First-principles data

According to RPBE, diffusion of the pair of substitutional Cl and a vacancy on Si sites along the coincidence interface of tetragonal MoSi2(110) with Si-terminated 3C-SiC(111) (domain-matched at 4:9 surface unit cells, 0.1° twist, SiC carrying strains of -2% and -2.3%) (remark: the same calculation in r2SCAN missed its lab check; an idealized interface) has an energy of the defect at the boundary minus that of the same defect in bulk MoSi2 of -2.91 eV. At the RPBE level, diffusion of the Mo self-interstitial along the coincidence interface of tetragonal MoSi2(110) with N-terminated wurtzite AlN(000-1) (matched at 4:9 surface cells, rotated by 0.1°, AlN strained by -2.8% and -3.1%) (remark: the same calculation in r2SCAN missed its lab check; an idealized interface; the defect's lowest form includes an antisite, and might come apart) shows an energy of the defect at the boundary minus that of the same defect in bulk MoSi2 of -6.50 eV.